First-principles data

MACE-MPA-0 (machine-learned potential) predicts that calcite-type vanadium borate (R-3c, no. 167) ((0001) in-plane biaxial strain of +1%) has an energy relative to the unstrained cell of 2.421 meV/atom and a mean in-plane stress, positive in tension of 4.104 GPa.